Computed values

rutile SnO2 (P42/mnm), Mg on Sn's site, net spin 1 μB at charge -1 and 0 μB at charge -2 by DD-r2SCAN -> mass-weighted displacement ΔQ between the charge states (-1/-2) 3.10 amu^½ Å, largest displacement of an atom between the charge states (-1/-2) 0.17 Å
ruthenium monosilicide (Pm-3m, No. 221), uniaxial deformation normal to the (100) planes, Poisson effect suppressed by DFT-r2SCAN (remark: run without spin, though a magnetic state lies lower at the highest stress; past the first instability in r2SCAN) -> stiffness of the softest long-wavelength acoustic wave (at 12% tensile strain) 0.8 GPa, stiffness of the softest long-wavelength acoustic wave (at 21% tensile strain) -29.5 GPa, stiffness of the softest long-wavelength acoustic wave (at 33% tensile strain) -56.5 GPa
an O dangling bond (backed by one Al) near the interface of amorphous Al2O3 on monolayer MoS2, 0.9 Å into the amorphous Al2O3 from interface 2, total charge 0, reaction: O-H → bare O + H on a nearby anion by HISS (remark: one path at one site in one model; the atom ends bonded to another, not bare; a route with other bond changes is lower; not checked against measurements) -> reverse barrier 0.28 eV
the gas-phase ligand exchange RhCl3 + SiH3N(CH3)2 → Rh(N(CH3)2)Cl2 + SiH3Cl by transition-state theory with Eckart tunneling on CCSD(T)//ωB97X-D3(BJ) (remark: not checked against measurements; in ωB97M-V at 300 °C it's limited by collisions, so only an upper bound; a ground state's spin is unsure; part of the path wasn't followed, so the barrier may be higher; needs a change of spin, so may be far slower; overstated, as the saddle lies below the reactants; its basis overbinds saddles with such heavy atoms, so the barrier is probably too low) -> log10 of the rate constant in cm³ molecule⁻¹ s⁻¹ (100 °C, singlet path, high-pressure limit) -9.5, log10 of the rate constant in cm³ molecule⁻¹ s⁻¹ (200 °C, singlet path, high-pressure limit) -9.5, log10 of the rate constant in cm³ molecule⁻¹ s⁻¹ (300 °C, singlet path, high-pressure limit) -9.4, log10 of the rate constant in cm³ molecule⁻¹ s⁻¹ (400 °C, singlet path, high-pressure limit) -9.4
monoclinic hafnia (P21/c, No. 14), defect pair of an Al-for-Hf substitution and an interstitial Cu atom, charge +1, spin 1/2, about C1 symmetry, nucleus: O with 1 Cu at 1.95 Å and 3 Hf at 2.14 to 2.23 Å, 1.95 Å from the atom with the most spin by PBEsol on HSE06 geometries -> isotropic ¹⁷O hyperfine coupling a -34.4 MHz, axial ¹⁷O hyperfine coupling b (A∥ = a + 2b) -17.8 MHz, quadrupole coupling eQVzz/h of ¹⁷O -3.56 MHz, net spin on the atom (in its Voronoi cell) 0.106 electrons
ordered Mg0.125Zn0.875Se (F-43m, No. 216), interstitial C atom, ordered alloy by DFT-r2SCAN (remark: the spin is unsure; a lower state may be missing) -> unpaired electrons (charge +2) 0.0, unpaired electrons (charge +1) 1, unpaired electrons (charge 0) 2, unpaired electrons (charge -1) 1, local moment on the C atom (charge +1, in its PAW sphere) 0.16 μB, local moment on the C atom (charge 0, in its PAW sphere) 0.60 μB
melt-quenched amorphous InGaZnO4 (quench rate 3 K/ps), metal with a share of the trapped electrons at an O vacancy holding one H (charge -1; with two electrons trapped on metals) by HSE06 ΔSCF on r2SCAN geometries (remark: not checked against measurements; a learned potential made the glass; without the cell's charged background, about 0.2 eV higher per unit of positive charge; most sites may ionize in a larger cell; most sites are probably less stable than at charge +1) -> core-level Zn 2p binding-energy shift (relative to its element's mean in the defect-free film, mean over 9 sites where that is Zn) -0.17 eV, core-level Zn 2p binding-energy shift (relative to its element's mean in the defect-free film, lowest of 9 sites where that is Zn) -0.49 eV, core-level Zn 2p binding-energy shift (relative to its element's mean in the defect-free film, highest of 9 sites where that is Zn) 0.03 eV
α-quartz silicon dioxide (P3221, No. 154), defect pair of an Al-for-Si substitution and an interstitial K atom, charge +1, spin 1/2, about C1 symmetry, nucleus: O with 1 Si at 1.67 Å and 1 Al at 1.79 Å, with the most spin by r2SCAN on HSE06 geometries (remark: HSE06, which gave the structure, may spread the hole too far) -> quadrupole coupling eQVzz/h of ¹⁷O -6.95 MHz, net spin on the atom (in its Voronoi cell) 0.502 electrons
4H-silicon carbide, defect pair of a Be-for-Si substitution and a Ge-for-Si substitution, 4H polytype, charge -1, spin 1/2, on the hexagonal site of Si and the hexagonal site of Si, about C1 symmetry, nucleus: C with 1 Be at 1.83 Å, 2 Si at 1.84 Å and 1 Ge at 1.94 Å, 3.11 Å from the atom with the most spin by DD-PBE0 on HSE06 geometries -> isotropic ¹³C hyperfine coupling a 20.9 MHz, axial ¹³C hyperfine coupling b (A∥ = a + 2b) 9.14 MHz, net spin on the atom (in its Voronoi cell) 0.087 electrons
Zr diffusion along the Σ3 (112)[1-10] symmetric tilt grain boundary in fcc Cu by DFT-r2SCAN (remark: this method missed its lab check) -> migration barrier of the pair of substitutional Zr and a vacancy on Cu sites (along [1-10]) 0.79 eV, migration barrier of the pair of substitutional Zr and a vacancy on Cu sites (along [11-1]) 1.42 eV, migration barrier of the Zr interstitial or interstitialcy (along [1-10]) 0.86 eV, migration barrier of the Zr interstitial or interstitialcy (along [11-1]) 1.39 eV
amorphous 1:1:4 indium-gallium-zinc oxide, 48 Zn atoms, quenched sample no. 5, free of defects by r2SCAN with semicore states (remark: such values missed their lab check; a learned potential made the glass) -> mean size of the quadrupole coupling C_Q of ⁶⁷Zn (over all) 23.3 MHz, mean size of the quadrupole coupling C_Q of ⁶⁷Zn (over the 39 bonded to 4 O) 22.6 MHz, mean size of the quadrupole coupling C_Q of ⁶⁷Zn (over the 8 bonded to 5 O) 22.4 MHz
BiSbTe3 (P2/m), interstitial Li, an ordered alloy by r2SCAN+rVV10 with HSE06 band edges (remark: a lower state may be missing; this method missed its lab check) -> highest stable charge 1 e, lowest stable charge 0.00 e
reaction MoCp2Cl2* → MoCpCl2* + (Cp)* on Mo(110) precovered with 9.1 NH per nm², lateral cell area: 1.75 nm² by harmonic transition-state theory on optB88-vdW//rev-vdW-DF2 (remark: the same calculation in rev-vdW-DF2 missed its lab check on clean surfaces' barriers; the layer rearranges into a higher form than its reference, and a lower one may exist; an adsorbed state may be short-lived; the layer has a lower arrangement that the search missed; only an estimate, as no saddle converged; may be too fast, as any rise to the separated fragments isn't counted) -> log10 of the forward rate constant in s⁻¹ (200 °C) 3.2, log10 of the forward rate constant in s⁻¹ (300 °C) 4.8, log10 of the forward rate constant in s⁻¹ (400 °C) 5.9
NiAl bicrystal (CsCl structure type) with Ni atoms replaced by Ti at its Σ9 (221)[1-10] symmetric tilt boundary, 1.35 solutes per nm² of boundary by DFT-r2SCAN (remark: not checked against measurements; a lower structure may exist) -> segregation energy from the same sort of site in bulk NiAl (negative if bound) (most stable site) -1.23 eV
CH3OH on the (0001) face of ruthenium precovered by 1,3-cyclohexadiene at 1.9 per nm², 1.59 nm² cell, chd: 1,3-cyclohexadiene by RPBE//rev-vdW-DF2 (remark: the same calculation in rev-vdW-DF2 missed its lab check on clean surfaces; the clean surface's cell may differ in width) -> change in adsorption energy from the clean surface (positive if weaker) 0.24 eV
bare Pd(111), surface Pd atom (bonded to 9 Pd, and to N of the adsorbate; 0.1 Å above the adsorbate-free surface's top heavy atom; one of 2 alike) beside the adsorbed product of the step N2H4 → NHNH2* + H* (N2H4 dissociates at a bond to H), coverage 0.95 per nm² by r2SCAN on r2SCAN+rVV10 geometries (remark: the product may have lower forms) -> Bader charge of Pd (ground state) 0.10 e, Bader charge of Pd (with the core hole, counting its charge) 0.25 e
amorphous 10:1:1 indium-gallium-zinc oxide, 12 O atoms (those within 4 Å of the defect) at an O vacancy holding one H (charge +1; as H on metal; the missing O was bonded to 2 In and 1 Ga; nearest metals In at 1.8 Å, In at 2.2 Å, Ga at 2.8 Å, In at 3.2 Å and In at 3.6 Å) by DFT-r2SCAN (remark: not checked against measurements; a learned potential made the glass; without the cell's charged background, about 0.2 eV higher per unit of positive charge) -> mean initial-state O 1s binding-energy shift (relative to the same atoms without the defect) 0.11 eV
otherwise H-covered Si(001)-2×1, band of the wag of BH2 bonded to two Si (one mode per cell) at the reacting site after the step BH3(g) → BH2* + H* (at neighbouring atoms of two dimers in one row (bare Si and bare Si)), 2.4 nm² cell by rev-vdW-DF2 (remark: not checked against measurements; the product may have lower forms) -> infrared intensity (per cell, field normal to the surface) 4.6 km/mol
second intermediate formed when F⁻ cleaves the Si-Si bond of Si(SiH3)F2-SiH3 (cluster model of silicon) in water, 1 further explicit water, etchant at 1 mol/L, associative path; at this point: with the bond broken and a new group on the center by B3LYP-D4/C-PCM -> Si-Si distance (bond to the leaving group) 3.875 Å
Si–Si bond oxidation by H2SO5 in water at a SiH(OH)-Si edge site of the H-capped Si10 cage cluster modeling Si(100), 3 extra explicit H2O, preassociated etchant at 1 mol/L, multistep oxidation by ωB97M-V/C-PCM//B3LYP-D4 (remark: this method missed its lab check) -> Gibbs energy of the reactant complex relative to the separated reactants (25 °C) 17.7 kJ/mol, Gibbs energy of the first transition state relative to the separated reactants (Si-O forms and 2 H transfers, 25 °C) 107.6 kJ/mol, Gibbs energy of the intermediate relative to the separated reactants (adduct, 25 °C) 100.9 kJ/mol, Gibbs energy of the second transition state relative to the separated reactants (Si-O forms, Si-Si breaks, O-O breaks and H transfer, 25 °C) 118.2 kJ/mol, Gibbs energy of the product complex relative to the separated reactants (25 °C) -483.5 kJ/mol
pristine Ni(111), ordered monolayer of the amine C6H7N (R-NH2 → RNH2*, R = phenyl), areal density 3.85 nm⁻², 2-molecule supercell by rev-vdW-DF2 (remark: not checked against measurements) -> reaction energy per molecule (from the uncoated surface and the gas, negative if favourable) -1.10 eV, reaction energy per area (from the uncoated surface and the gas, negative if favourable) -4.2 eV/nm², work function of the uncoated surface 5.37 eV
amorphous In-Ga-Zn oxide (In:Ga:Zn = 2:1:2), O atom (bonded to 2 In, 1 Ga and 1 Zn; 3.21 Å from the defect) at an O vacancy with one H 2.3 Å away (charge -1; as H on metal; the missing O was bonded to 2 In and 1 Zn; the metals nearest to the vacant site are In at 1.6 Å, In at 1.8 Å, Zn at 2.3 Å, Zn at 2.8 Å and Zn at 3.3 Å) by DFT-r2SCAN (remark: not checked against measurements; a learned potential made the glass; metals trap two of the electrons, and in HSE06 such forms are almost never as stable as charge +1; without the cell's charged background, about 0.2 eV higher per unit of positive charge; with the core hole its sign may differ) -> initial-state O 1s binding-energy shift (relative to its element's mean in the defect-free film) 0.39 eV, initial-state O 1s binding-energy shift (relative to the same atom without the defect) -0.10 eV
N vacancy near the amorphous Al2O3/amorphous Si3N4 interface, site in the amorphous Si3N4 film, 4.1 Å off interface 2, CN = 2 (Si) by DFT-HSE06 (remark: one site in one model; this method missed its lab check) -> transition level above valence band of amorphous Al2O3 (0/-1) 5.11 eV, transition level below conduction band of amorphous Al2O3 (0/-1) 0.33 eV
bare amorphous Al2O3 surface, ligand transfer O* + CF4 → O-CF3* + F*, which hands F to a top Al atom (originally bonded to 3 O), A = 1.11 nm² per surface cell by transition-state theory on rev-vdW-DF2//r2SCAN+rVV10 (remark: not checked against measurements; one patch of a glass that a learned potential made) -> log10 of the rate of crossing the barrier in s⁻¹ (from the gas at 1 Torr, per free site, 150 °C) -11.8, log10 of the rate of crossing the barrier in s⁻¹ (from the gas at 1 Torr, per free site, 250 °C) -9.1, log10 of the rate of crossing the barrier in s⁻¹ (from the gas at 1 Torr, per free site, 350 °C) -7.2, log10 of the rate constant of crossing the barrier in s⁻¹ (from the adsorbed state, 150 °C) -3.3, log10 of the rate constant of crossing the barrier in s⁻¹ (from the adsorbed state, 250 °C) -0.4, log10 of the rate constant of crossing the barrier in s⁻¹ (from the adsorbed state, 350 °C) 1.6